{"compound": "SrNiGeO4", "space_group": "Pnma", "method": "PBE+U", "E_form [eV/atom]": -2.30}
{"compound": "MgHgS2", "space_group": "R3m", "method": "revPBE+D3(BJ)", "E_form [eV/atom]": -0.87}
{"compound": "Ni5AuSn2", "space_group": "Amm2", "method": "r2SCAN meta-GGA", "remark": "doubtful: it includes the strain energy of another functional's geometry", "E_form [eV/atom]": -0.07}
{"compound": "lacunar spinel Mo4GaSe8", "method": "DFT (PBEsol)", "E_form [eV/atom]": -0.62}
{"compound": "Al2YLuO6", "space_group": "P3m1", "method": "r2SCAN+rVV10", "remark": "doubtful: it includes the strain energy of another functional's geometry", "E_form [eV/atom]": -3.43}
{"compound": "manganochromite (MnCr2O4)", "method": "DFT (PBE)", "remark": "doubtful: it includes the strain energy of another functional's geometry", "E_form [eV/atom]": -1.87}
{"compound": "AuCu3Sn4", "space_group": "P2/m", "method": "PET-OMAD-S (machine-learned potential)", "E_form [eV/atom]": -0.10}
{"compound": "NaHMn2O5", "space_group": "Cm", "method": "BLYP", "remark": "not the ground state; doubtful: it includes the strain energy of another functional's geometry", "E_form [eV/atom]": -1.74}